Calculated properties

* monoclinic AgNCO (space group Cm, monoclinic): TASK hole mass (harmonic mean over directions) 1.790 m_e
* Na2ZnSiSe4 (space group I-42m): PET-MAD-S 1.6 (machine-learned potential) lowest optical phonon at the zone centre (negative if imaginary) 62.09 cm⁻¹
* W2MoSe6 (space group P-6m2): HSE06+D3 calculated band gap 1.58 eV
* C18H16Se2 (space group P21/c): r²SCAN+D3(BJ) mean distance from the Se site to its 2 nearest neighbours 1.884 Å
* A15 vanadium-gallium (space group Pm-3n, cubic): LDA (VWN) (remark: doubtful) net magnetic moment 0.00 μB per atom
* Pd4Ag5 (space group C2/m): EAM (force field) volume 15.8 Å³ per atom
* orthorhombic BaSrGa6AlIn (space group Imm2, orthorhombic): MS0 calculated band gap 0.00 eV
* orthorhombic Mo2RhCo5 (space group Amm2, orthorhombic): PET-OMat-S (machine-learned potential) formation energy -0.08 eV per atom
* tetragonal FeSi5 (space group I4/mcm, tetragonal): MS-PBEl calculated band gap 0.00 eV
* zinc-blende SiGe (space group F-43m): DFT-r2SCAN calculated band gap 0.77 eV [expt.: Si0.5Ge0.5 (alloy, amorphous): optical gap = 1.43 eV (film, hydrogenated a-Si,Ge:H, about 50 at.% Ge, magnetron sputtered, Tauc plot)]
* orthorhombic InGa5P3As3 (space group Pmm2, orthorhombic): DFT-r2SCAN bulk modulus 78 GPa
* monoclinic MgZnO2 (space group C2/m, monoclinic), under an applied pressure of 16 GPa: PET-MAD-S 1.6+D3(BJ) (machine-learned potential) volume 8.7 Å³ per atom